Formula; Space group; Case; Method; Remark; Result
amorphous CoAl (a-CoAl); -; melt-quenched, begun with parallel moments, atoms at rest; r²SCAN + Kubo-Greenwood on PBEsol geometries; "the same calculation in PBEsol missed its lab check on glasses; this functional tends to overestimate metals' moments; a learned potential made the glass"; "residual resistivity of one spin channel alone (spin parallel to the starting moments) 270 μΩ cm; residual resistivity of one spin channel alone (spin antiparallel to the starting moments) 660 μΩ cm"
bare α-Al2O3(0001); -; "Al atom (in CH3Al; bonded to C, and to 3 O of the surface) of reacted AlMe3 (split into CH3Al (on O) and 2 × CH3 (on Al)), coverage 0.73 per nm²"; r²SCAN ΔSCF on r²SCAN+rVV10 geometries; "its lab check passed, but had no case like this; its calibration, in a metal, may not carry over; other products may be lower"; core-level Al 2p3/2 binding energy (from the vacuum level of the adsorbate-free surface, calibrated to one measured line) 78.87 eV
In-doped layered hexagonal AlN (33.3% of cation sites, layers held flat); -; fully relaxed, single Al32In16N48 SQS; HSE06 on r²SCAN+rVV10 geometries; not checked against measurements; "highest filled level relative to the wurtzite phase's (aligned at the anions) 0.75 eV; lowest empty level relative to the wurtzite phase's (aligned at the anions) 0.21 eV"
bare Cu(111) surface; -; "S atom (in F3S, which has no bond to the surface; bonded to 3 F) of reacted SF6 (split into F3S (with no bond to the surface) and 3 × F (on Cu)), at a coverage of 1.14/nm²"; r²SCAN on r²SCAN+rVV10 geometries; "other products may be lower; a charge-transfer final state, so the main line may lie higher"; "Bader charge of S (with the core hole, counting its charge) 1.97 e; adsorbate's gain of Bader electrons with the core hole (which overstates the charge transfer) 0.94"
amorphous WO3 with 4.1 × 10¹⁴ OH/cm² (model of W native oxide); -; reaction Mo(C6H6)2 → C12H11Mo* + H* (by C-H scission), in-plane cell area 1.46 nm²; optB88-vdW//r²SCAN+rVV10; "r2SCAN+rVV10 missed its lab check on barriers; a higher saddle may lie on the way; a lower path may exist; an electron probably moves on adsorption; may be too low, as electrons probably enter the slab's coarsely sampled conduction band; one patch of a glass that a learned potential made; the adsorbed molecule is an ion; the path was followed in a higher electronic state"; activation barrier (from the adsorbed state) 1.67 eV
sublimation 1/2 Al2(OSiMe3)2Cl4(s) → AlC3Cl2H9OSi(g); -; molecular crystal, space group P21/c, Z = 2 in the primitive cell; rev-vdW-DF2; "this method missed its lab check on differences between like compounds; this functional's sublimation energies depend on the pseudopotentials"; "static sublimation energy (no vibrations) 196.5 kJ/mol; sublimation enthalpy at 298 K 190.4 kJ/mol"
bare Mo(110); -; "MoCl5 adsorbed on a full inhibitor layer of imidazole (bound by imidazole → C3H3N2* + ½ H2; 5.9 per nm²), less one molecule per cell,, 1.54 nm² cell, gas at 10 Pa"; transition-state theory on rev-vdW-DF2//r²SCAN+rVV10; "not checked against measurements; each molecule is taken to wait as the bound ion; the adsorbed precursor is ionized, so this holds only at about one per cell; with estimated vibrations"; log10 of the equilibrium fractional coverage by the intact molecule, ignoring reactions (400 °C) 0.0
surface reaction SiCl2* → SiCl* + Cl* on the Si-terminated MnP-type RhSi(011) surface (axes b < a < c); -; -; r²SCAN+rVV10//rev-vdW-DF2; the same calculation in rev-vdW-DF2 missed its lab check; "activation barrier from the adsorbed reactant 0.32 eV; energy of the transition state relative to the gas-phase reactant -2.79 eV"
amorphous In-Ga-O with In:Ga = 1:5; -; "O atom (bonded to 2 Ga; to 3 Ga without the defect; 1.61 Å from the defect) at interstitial H (charge -1; as a hydroxyl; nearest metals Ga at 2.4 Å, Ga at 2.4 Å, In at 2.5 Å, In at 2.6 Å and Ga at 3.0 Å)"; LAK on r²SCAN geometries; "such values missed their lab check; a learned potential made the glass; metals trap two of the electrons, and in HSE06 such forms are almost never as stable as charge +1"; quadrupole coupling C_Q of ¹⁷O -4.23 MHz
Si0.5Ge0.5(100)-(2×1), with one H on each dimer atom; -; "C atom (in C3H7O2; bonded to 2 H and 2 C) of reacted EtCOOH (turned into C3H7O2 (with H from the slab, on Si)), coverage 0.82 per nm²"; PBEsol ΔSCF on r²SCAN+rVV10 geometries; "not checked against measurements; one random arrangement of the alloy; other products may be lower"; core-level C 1s binding-energy shift (relative to C bonded to 2 H and 2 C in gaseous EtCOOH) -1.56 eV
HfSi2; Cmcm; Hf vacancy; r2SCAN meta-GGA; "not checked against measurements; a lower path may exist"; "migration volume (along b) 16.7 Å³; Vineyard attempt frequency (along b) 180 THz; magnitude of the saddle's imaginary frequency (along b) 2.2 THz"
Ni(PF3)4* on NiSi(010) (Ni/Si termination, cell with b < a < c); -; -; rev-vdW-DF2; "this method missed its lab check; the surface itself rearranges"; "adsorption energy (negative if bound) -0.46 eV; formation energy (against Ni(s), HF(g), PH3(g) and H2(g)) -7.97 eV"
Si(111) covered by 1 ML H (one per top Si atom); -; etch step (*Si)SiBr3 + Br(g) → *Si• + SiBr4(g) (Br• breaking the last Si-Si back bond), 1.15 nm² slab cell; RPBE//r²SCAN+rVV10; "r2SCAN+rVV10 missed its lab check on barriers; a barrierless path may exist; its electronic state is in doubt; semilocal DFT tends to lower or remove radicals' barriers"; "activation barrier (from the adsorbed state) 0.48 eV; reverse barrier (from the adsorbed products) 1.59 eV; overall barrier (largest rise from any state to a later one, desorption included) 0.48 eV"
oxidation of the Ge–H bond in the germanium cluster model GeH(GeH3)2-H by HO2⁻ in water; -; 3 additional explicit water molecules, 1 M etchant, single-step oxidation; ωB97M-V/SMD//B3LYP-D4; this method missed its lab check; "electronic energy of the reactant complex relative to the separated reactants -26.6 kJ/mol; electronic energy of the product complex relative to the separated reactants -390.0 kJ/mol"
GaN; -; (B(Ga) + N(i)) complex, charge +2, spin 1/2, about Cs symmetry, nucleus: B with 3 N at 1.45 to 1.47 Å, part of the defect, 1.45 Å from the atom with the most spin; DD-PBE0 on HSE06 geometries; -; "isotropic ¹¹B hyperfine coupling a -19.1 MHz; axial ¹¹B hyperfine coupling b (A∥ = a + 2b) 2.41 MHz; quadrupole coupling eQVzz/h of ¹¹B 4.11 MHz; net spin on the atom (in its Voronoi cell) -0.007 electrons"
transition state of the gas-phase reaction Hf(MeCp)2(CH3)2 + HOSiH2OSiH2OH → Hf(OSiH2OSiH2OH)(MeCp)(CH3)2 + MeCpH; -; "singlet path, step 1 of 2; path: direct proton transfer from the second OH; second reactant: a molecular model of a pair of neighbouring silanols; surface modeled: silica; MeCpH: 1-methylcyclopentadiene"; ωB97X-D3(BJ); -; "magnitude of the imaginary frequency 1064 cm-1; Hf-O distance (additional bond between the two reactants) 2.16 Å; Hf-O Mayer bond order (additional bond between the two reactants) 0.53; total Hirshfeld charge on the first reactant's atoms -0.02 e"
B-doped wurtzite AlN with B on 4.17% of cation sites; -; (0001) film, +1% biaxial strain, Al46B2N48 SQS cell, homogeneous polarization switching via the h-BN-like structure; HSE06 on r²SCAN+rVV10 geometries; not checked against measurements; switching barrier 355.1 meV per formula unit
m-ZrO2; -; Au(Zr) defect, lowest-energy configuration for each charge state; r2SCAN meta-GGA; not checked against measurements; "lowest principal value of the elastic dipole (positive if it expands the crystal) (charge -1, Fermi level at the valence band top) 0.4 eV; middle principal value of the elastic dipole (positive if it expands the crystal) (charge -1, Fermi level at the valence band top) 5.2 eV; highest principal value of the elastic dipole (positive if it expands the crystal) (charge -1, Fermi level at the valence band top) 11.0 eV"
regular In-O bond near the a-Al2O3/a-InGaZnO4 interface; -; 2.0 Å into the amorphous InGaZnO4 from interface 1, total charge 0, reaction: In-O + NH3 → In-NH2 + H-O; HSE06 hybrid DFT; "one path at one site in one model; the bonds that change differ from those named; an end point may not be fully relaxed; not checked against measurements"; energy of the initial state relative to the neutral site alone and NH3 in the gas 0.33 eV
zinc-blende BAs; -; Hf(B) defect, charge state +1, off-center Hf, free-carrier scattering neglected, defect concentration 1×10²⁰ cm⁻³; r²SCAN + T-matrix and Boltzmann transport; this method missed its lab check on dopants that give free carriers; "lattice thermal conductivity at 200 K 106 W/(m K); lattice thermal conductivity at 400 K 71.2 W/(m K); lattice thermal conductivity at 600 K 58.9 W/(m K)"
(101) surface of α-cristobalite SiO2 with a single-silanol density of 4.9 nm⁻²; -; Sn atom (bonded to 4 Cl, and to O of the surface) of intact adsorbed SnCl4, at a coverage of 0.61/nm²; r²SCAN ΔSCF on r²SCAN+rVV10 geometries; not checked against measurements; "core-level Sn 3d5/2 binding-energy shift (relative to Sn bonded to 4 Cl in gaseous SnCl4) -1.04 eV; initial-state part of the Sn 3d5/2 shift (relative to Sn bonded to 4 Cl in gaseous SnCl4) -0.38 eV; final-state (screening) part of the Sn 3d5/2 shift (relative to Sn bonded to 4 Cl in gaseous SnCl4) -0.66 eV"
bare RuAl(110) surface; -; "surface Ru atom (bonded to 6 Al and 4 Ru, and to F of the adsorbate; level with the adsorbate-free surface's top heavy atom; one of 4 alike) beside reacted NF3 (split into N (on Al and Ru) and 3 × F (on Al and Ru)), at a coverage of 1.00/nm²"; r²SCAN ΔSCF on r²SCAN+rVV10 geometries; "its lab check passed, but had no case like this; its calibration, in a metal, may not carry over; other products may be lower"; core-level Ru 3d5/2 binding energy (from the Fermi level, calibrated to one measured line) 278.48 eV
InP; -; Ir(In) defect, total magnetic moment 1 μB for q = +1 and 2 μB for q = 0; HSE06 hybrid DFT; "the spin is unsure; such values missed their lab check"; "relaxation energy (charge +1, from the geometry of charge 0) 0.18 eV; Huang Rhys factor (charge +1, from the geometry of charge 0) 12; effective phonon energy (charge +1, along the +1/0 configuration coordinate) 14 meV; relaxation energy (charge 0, from the geometry of charge +1) 0.18 eV; Huang Rhys factor (charge 0, from the geometry of charge +1) 12; effective phonon energy (charge 0, along the +1/0 configuration coordinate) 14 meV"
chd adsorbed on Al-terminated γ-TiAl(110); -; chd: 1,3-cyclohexadiene; optB88-vdW//rev-vdW-DF2; the same calculation in rev-vdW-DF2 missed its lab check; "adsorption energy (negative if bound) -0.69 eV; formation energy (against CH4(g) and H2(g)) 5.81 eV"
anatase TiO2; -; (Al(Ti) + V(O)) complex, charge +2, spin 1/2, about C1 symmetry, nucleus: Ti with 6 O at 1.86 to 2.05 Å, 2.05 Å from the atom with the most spin; HSE06 hybrid DFT; the defect's images may have set the spin's place; "isotropic ⁴⁷Ti hyperfine coupling a 3.49 MHz; axial ⁴⁷Ti hyperfine coupling b (A∥ = a + 2b) -0.22 MHz; quadrupole coupling eQVzz/h of ⁴⁷Ti 18.4 MHz; field-gradient asymmetry η 0.53; net spin on the atom (in its Voronoi cell) -0.026 electrons; net s spin on the atom (in its PAW sphere) -0.001 electrons"
a Si dangling bond (backed by three C) with B in place of the Si near the interface of SiO2 on the polar faces of 4H-SiC; -; 0.8 Å into the 4H-SiC from interface 1, the Si face, (0001), of 4H-SiC against SiO2; HSE06 hybrid DFT; "one site in one model; shallow levels aren't counted"; stable charge across the gap of 4H-SiC 0.00 e
CH3OH adsorbate on ruthenium (0001) with ethylbenzene preadsorbed at an areal density of 1.3 nm⁻²; -; 1.59 nm² cell, PhEt: ethylbenzene; rev-vdW-DF2; -; "net Bader charge on the adsorbate -0.02 e; work function change on adsorption -0.27 eV; highest harmonic wavenumber of the adsorbate 3441 cm-1"
H-terminated InP(001)-(2×2); -; neutral Mg atom on In's site, one hydrogen bonded to each dimer, in-plane cell area 1.39 nm²; HSE06-D3(BJ)//r²SCAN+rVV10; "r2SCAN+rVV10 missed its lab check; a carrier lies partly on the slab's underside; its electronic state is in doubt"; "segregation energy from the tenth atomic layer to the second atomic layer (negative if favourable) -0.32 eV; segregation energy from the tenth atomic layer to the fourth atomic layer (negative if favourable) -0.28 eV; segregation energy from the tenth atomic layer to the sixth atomic layer (negative if favourable) -0.05 eV; segregation energy from the tenth atomic layer to the eighth atomic layer (negative if favourable) -0.03 eV"
the gas-phase reaction GeMe3(iPr) → GeMe3 + iPr; -; -; a collision-limit estimate on r²SCAN-D4//PBE0-D3(BJ); not checked against measurements; "log10 of an upper bound on the high-pressure rate constant in s⁻¹ (200 °C) -10.6; log10 of an upper bound on the high-pressure rate constant in s⁻¹ (300 °C) -5.3; log10 of an upper bound on the high-pressure rate constant in s⁻¹ (400 °C) -1.6"
Si2ON2; Cmc2_1, No. 36; Zr(Si) defect; r²SCAN with HSE06 band edges; such peaks were too low in GaN; emission peak if radiative (hole capture at charge -2) 3.97 eV
gaseous SF4Br; -; name: bromotetrafluorosulfur; ωB97M-V//ωB97X-D3(BJ); not checked against measurements; anion vertical detachment energy 4.36 eV
the gas-phase dissociative electron attachment e⁻ + BMeI → BI⁻ + CH3; -; -; PBE0-D3(BJ)//ωB97X-D3(BJ); not checked against measurements; thermochemical threshold energy at 0 K 2.51 eV